First-principles data

compound & symmetry & case & theory & remark & result \\
\hline
Zr5Ge3Te (001) surface & Cmcm & - & DFT (r2SCAN) & - & specific surface energy 1.40 J/m² \\
Ca10V6O25 & P-6 & - & r²SCAN+U & - & calculated smallest direct band-gap energy E_g,dir 2.75 eV \\
Ba2VAs3 & Pnma & - & DFT (r2SCAN) & - & calculated energy gap 0.66 eV \\
Ba2O (110) surface & Ibam & - & r²SCAN+rVV10 & - & E_vac − E_F 2.43 eV \\
Cs2ZnSnSe4 & C2/c & - & r²SCAN+rVV10 & - & magnetic moment 0.00 μ_B/atom \\
LuNi4 & P3112 & - & DFT (r2SCAN) & - & ΔH_f -0.34 eV atom⁻¹ \\
rhombohedral sodium niobate (11-20) surface & R3c & against: InP & HSE06, as a correction to r²SCAN+rVV10 & a learned potential puts a cut that couldn't be used 0.18 J/m² lower & ionization potential from the HSE06 hybrid functional 7.87 eV; E_vac − E_C (HSE06) 3.55 eV \\
Y3CoSi4 & P-62c & - & DFT (r2SCAN) & - & mass per unit volume 4.46 g/cm^3; energy above the convex hull of competing phases 162 meV atom⁻¹; cohesive energy (E_coh) 5.13 eV atom⁻¹; electronic DOS g(E_F) 0.54 per eV per atom \\
TiMnFeCo & F-43m & - & DFT (r2SCAN) & - & site magnetic moment (max.) 3.07 Bohr magnetons; J_s 1.17 T; abs(P(E_F)) 11 %; energy advantage of parallel spin alignment over the best alternative arrangement 58 meV per magnetic atom \\
SrSnAs2 (100) surface & I4/mcm & - & r²SCAN+rVV10 & - & specific surface energy 0.67 J/m² \\
RhNb2O6 (100) surface & P42/mnm & - & DFT (r2SCAN) & - & specific surface energy 1.06 J/m² \\
CsCuHfSe2S & Cmcm & - & hybrid DFT (HSE06) & - & calculated energy gap 1.43 eV \\